Calculated properties

HSE06-D3(BJ)//r2SCAN+rVV10 gives the reaction Ba* + 2 F* + 2 Si(CH3)3(OCH3)(g) → Ba vacancy + Ba(OCH3)2(g) + 2 SiF(CH3)3(g) at a top Ba atom (originally bonded to 7 F) on BaF₂ (111) surface (periodic surface cell, 1.48 nm² in area) (remark: r2SCAN+rVV10 missed its lab check on which materials etch) a total reaction energy per atom removed of 6.30 eV.
RPBE//r2SCAN+rVV10 predicts that the etch reaction ZnF2(s) + 2 CH3CN(g) → ZnF2(CH3CN)2(g) of ZnF₂(s) in P42/mnm (remark: only r2SCAN+rVV10 has a lab check's verdict) has a total reaction energy per atom removed of 0.78 eV.
r2SCAN+rVV10 predicts that the etch reaction MnCl2(s) + CH3OH(g) → MnCl(OCH3)(g) + HCl(g) of MnCl₂(s) in R-3m has a total reaction energy per atom removed of 3.13 eV.
RPBE//r2SCAN+rVV10 predicts that the reaction Al* + 3 CH3SH(g) → Al vacancy holding 3 H + Al(SCH3)3(g) at a top Al atom (originally bonded to 3 O) on clean (0001)-oriented α-Al₂O₃ slab (periodic surface cell, 1.37 nm² in area) (remark: r2SCAN+rVV10 missed its lab check on which materials etch) has a total reaction energy per atom removed of 0.37 eV.
HSE06-D3(BJ)//r2SCAN+rVV10 predicts that the reaction Hf* + 4 F* + 4 HNMe2(g) → Hf vacancy + Hf(NMe2)4(g) + 4 HF(g) at a top Hf atom (originally bonded to 6 F; already out on the surface, 6.3 Å from its lattice site) on HfO₂(1̄11) (monoclinic, fluorinated surface, 18.3 F/nm²) (rebuilt surface, 1.31 nm² simulation cell) (remark: r2SCAN+rVV10 missed its lab check on which materials etch; the surface has many rebuilt forms, and lower ones may exist; the surface is metastable, as it has a lower form) has a total reaction energy per atom removed of 6.97 eV.
ωB97M-V//r2SCAN+rVV10 predicts that the reaction Hf* + 4 F* + Hdmae(g) → Hf vacancy + HfF3(dmae)(g) + HF(g) (dmae = 2-dimethylaminoethoxide) at a top Hf atom (originally bonded to 6 F) on HfF4(100) (1.52 nm² cell) (remark: r2SCAN+rVV10 missed its lab check on which materials etch) has a total reaction energy per atom removed of 3.30 eV.
HSE06-D3(BJ)//r2SCAN+rVV10 gives the etch reaction LaCl3(s) + 2 H2O(g) → LaCl(OH)2(g) + 2 HCl(g) of bulk LaCl3 in P63/m (remark: only r2SCAN+rVV10 has a lab check's verdict) a total reaction energy per atom removed of 4.93 eV.
r2SCAN+rVV10 predicts that the reaction Ti* + 4 F* + 3 H(Me2amd)(g) → Ti vacancy + TiF(Me2amd)3(g) + 3 HF(g) (Me2amd = N,N'-dimethylacetamidinate) at a top Ti atom (originally bonded to 4 O and 2 F) on fluorinated anatase TiO2(101), with 10.3 F per nm² (1.16 nm² cell) (remark: this method missed its lab check on which materials etch) has a total reaction energy per atom removed of 5.41 eV.
HSE06-D3(BJ)//r2SCAN+rVV10 gives the reaction Zr* + 4 F* + 3 Si(CH3)3(OCH3)(g) → Zr vacancy + ZrF(OCH3)3(g) + 3 SiF(CH3)3(g) at a top Zr atom (originally bonded to 6 F) on β-ZrF₄ (1̄11) surface (periodic surface cell, 1.80 nm² in area) (remark: r2SCAN+rVV10 missed its lab check on which materials etch) a total reaction energy per atom removed of 2.10 eV.
rev-vdW-DF2//r2SCAN+rVV10 gives the reaction Al* + 3 F* + H(Me2amd)(g) → Al vacancy + AlF2(Me2amd)(g) + HF(g) (Me2amd = N,N'-dimethylacetamidinate) at a top Al atom (originally bonded to 6 F) on α-AlF₃(011̄2) at the hexacoordinated surface site (periodic surface cell, 1.92 nm² in area) (remark: r2SCAN+rVV10 missed its lab check on which materials etch) a total reaction energy per atom removed of 4.46 eV.
RPBE//r2SCAN+rVV10 predicts that the reaction Ca* + 2 F* + 2 HCOOH(g) → Ca vacancy + Ca(HCOO)2(g) + 2 HF(g) at a top Ca atom (originally bonded to 7 F) on CaF2(111) (1.52 nm² cell) (remark: r2SCAN+rVV10 missed its lab check on which materials etch) has a total reaction energy per atom removed of 4.19 eV.
RPBE//r2SCAN+rVV10 predicts that the etch reaction FeCl2(s) + CH3CN(g) → FeCl2(CH3CN)(g) of FeCl₂(s) in C2/m (remark: only r2SCAN+rVV10 has a lab check's verdict) has a total reaction energy per atom removed of -0.06 eV.